At the GGA-PBEsol level, a neutral Zr antisite on the Fe site (next to 4 Fe and 6 Ga) in Fe5 Ga7 Zr1 (Cm, no. 8) (26-atom supercell) shows a density of states within about 0.4 eV of the Fermi level of 0.638 states/eV per atom, a spin polarisation near the Fermi level of -21.39 %, a net spin moment of the cell of 12.03 μB and a largest spin moment on one atom of 1.855 μB. At the r2SCAN meta-GGA level, a neutral Zr vacancy (site 1 of 2) in Zr4N5 (C2/m) (27-atom cell) shows a density of states within about 0.4 eV of the Fermi level of 0.355 states/eV per atom. At the AM05 level, ordered Hf₀.₅Zr₂.₅AlN (Amm2, no. 38) shows a density of states within about 0.4 eV of the Fermi level of 0.601 states/eV per atom. At the GGA-PBEsol level, Fe replacing Ti in L12 TiPd₃ (on 1 of 8 sublattice sites) (remark: doubtful) shows a density of states within about 0.4 eV of the Fermi level of 0.424 states/eV per atom. At the r2SCAN+D3(BJ)+SOC level, Ge replacing Ga in Ba3 Ga2 Zn4 (C2/m, no. 12) (25% Ge doping) shows a density of states within about 0.4 eV of the Fermi level of 0.734 states/eV per atom. According to HSE06 hybrid DFT, Fe replacing Mn (next to 6 Te and 1 Ti) in Cr1 Mn2 Te6 Ti1 (R3, no. 146) (on 1 of 8 sublattice sites) has a density of states within about 0.4 eV of the Fermi level of 0.389 states/eV per atom, a spin polarisation near the Fermi level of 9.14 %, a net spin moment of the cell of 10.26 μB and a largest spin moment on one atom of 4.521 μB. At the HSEsol level, Mg replacing In in Au2 In1 Sr1 (R-3m, no. 166) (on 1 of 8 sublattice sites) shows a density of states within about 0.4 eV of the Fermi level of 0.383 states/eV per atom. According to r2SCAN meta-GGA, Cu1 Ge1 Ti1 (I4/mmm, no. 139) has a density of states within about 0.4 eV of the Fermi level of 0.398 states/eV per atom. At the GGA-PBEsol level, Co2N (Pbcn) shows a density of states within about 0.4 eV of the Fermi level of 0.992 states/eV per atom. At the DFT-LDA level, As replacing Se (next to 3 Mo) in Mo3 Se6 Te2 Ti1 (Imm2, no. 44) (on 1 of 12 sublattice sites) shows a density of states within about 0.4 eV of the Fermi level of 0.580 states/eV per atom. According to AM05, a neutral Pt interstitial in Au2 Pt1 (I4/mmm, no. 139) (27-atom supercell) (remark: doubtful) has a density of states within about 0.4 eV of the Fermi level of 0.556 states/eV per atom. According to r2SCAN+SOC, hP12-WB2 (P63/mmc) has a density of states within about 0.4 eV of the Fermi level of 0.256 states/eV per atom. According to r2SCAN meta-GGA, a neutral Zr antisite on the Hf site in Hf1 Zr2 (P6/mmm, no. 191) (36-atom supercell) has a density of states within about 0.4 eV of the Fermi level of 0.824 states/eV per atom. According to GGA-PBEsol, a neutral Cu antisite on the Mn site in C1 Cu1 Mn1 Y2 (P4/mmm, no. 123) (30-atom supercell) (remark: not the ground state; doubtful) has a density of states within about 0.4 eV of the Fermi level of 0.700 states/eV per atom, a spin polarisation near the Fermi level of -11.69 %, a net spin moment of the cell of 2.039 μB and a largest spin moment on one atom of 1.896 μB. According to GGA-PBEsol, Mn replacing Ru (14-fold site) in Ge1 Ru6 Si5 (Pmmm, no. 47) (on 1 of 12 sublattice sites) has a density of states within about 0.4 eV of the Fermi level of 0.220 states/eV per atom. According to r2SCAN meta-GGA, Co1 Ir3 Pd2 Y8 (Pm, no. 6) has a density of states within about 0.4 eV of the Fermi level of 0.508 states/eV per atom and an energy of mixing from Y4Ir2Pd and Y4Co2Pd in the R-3m structure of 1.777 meV/atom. According to HSE06 hybrid DFT, Bi substituting for Se in AgInSe2 (R-3m) (12.5% Bi) has a density of states within about 0.4 eV of the Fermi level of 0.260 states/eV per atom. At the DFT-LDA level, a neutral Zn antisite on the In site in In2 Ti9 Zn1 (P4/mmm, no. 123) (24-atom supercell) shows a density of states within about 0.4 eV of the Fermi level of 1.296 states/eV per atom. According to OFR2, TaNb6 (I4/mmm) has a density of states within about 0.4 eV of the Fermi level of 1.437 states/eV per atom. At the GGA-PBEsol level, Zn replacing Cu in Co1 Cu1 Ni1 Ti1 (Pmmm, no. 47) (on 1 of 8 sublattice sites) shows a density of states within about 0.4 eV of the Fermi level of 0.576 states/eV per atom. At the r2SCAN meta-GGA level, Pt replacing Ir (4-fold site) in B2 Cu1 Ir5 Mg2 (P4/mbm, no. 127) (on 1 of 20 sublattice sites) (remark: doubtful) shows a density of states within about 0.4 eV of the Fermi level of 0.412 states/eV per atom. According to SG4, Li replacing Pd in ordered TiPdNiIn₀.₅Al₀.₅ (P-4m2, no. 115) (on 1 of 8 sublattice sites) has a density of states within about 0.4 eV of the Fermi level of 0.750 states/eV per atom. According to HSE12s, Pb replacing Si (6-fold site) in Ni4 Sc2 Si4 Zr1 (Immm, no. 71) (on 1 of 16 sublattice sites) has a density of states within about 0.4 eV of the Fermi level of 0.396 states/eV per atom. According to r2SCAN meta-GGA, a neutral Pt vacancy (10-fold site) in Ge3 Mo1 Pt2 (Pmc2₁, no. 26) (24-atom supercell) has a density of states within about 0.4 eV of the Fermi level of 0.281 states/eV per atom. At the r2SCAN meta-GGA level, a neutral Ni vacancy in Ni1 Pd1 Sb2 Sr1 (P4/nmm, no. 129) (30-atom supercell) shows a density of states within about 0.4 eV of the Fermi level of 0.525 states/eV per atom. At the GAM level, Au replacing Ru in Ag1 C1 Ru1 Sc2 (P4/mmm, no. 123) (on 1 of 6 sublattice sites) shows a density of states within about 0.4 eV of the Fermi level of 0.525 states/eV per atom. According to DFT-LDA, Ga1 Hf1 Tl2 (Fmmm, no. 69) has a density of states within about 0.4 eV of the Fermi level of 0.389 states/eV per atom. At the vdW-DF2 level, a neutral Ga vacancy (4-fold site) in Cu4 Ga3 Sn1 Sr2 (P-4m2, no. 115) (30-atom supercell) shows a density of states within about 0.4 eV of the Fermi level of 0.471 states/eV per atom. According to MS-B86bl, Pt replacing Pd in Ag1 Pd2 V1 (P4/mmm, no. 123) (on 1 of 16 sublattice sites) has a density of states within about 0.4 eV of the Fermi level of 0.834 states/eV per atom. According to r2SCAN meta-GGA, Ag replacing Mg in Ba2 Ga7 Mg1 (P-4m2, no. 115) (on 1 of 4 sublattice sites) has a density of states within about 0.4 eV of the Fermi level of 0.292 states/eV per atom. According to HSE06 hybrid DFT, a neutral Cu antisite on the Al site (8-fold site) in Al2 Cu4 Sc1 Ti1 (P4/mmm, no. 123) (32-atom supercell) has a density of states within about 0.4 eV of the Fermi level of 0.268 states/eV per atom. At the r2SCAN meta-GGA level, Hg substituting for In in Ti2MnIn (P4/mmm) (1 in 8) shows a density of states within about 0.4 eV of the Fermi level of 0.540 states/eV per atom.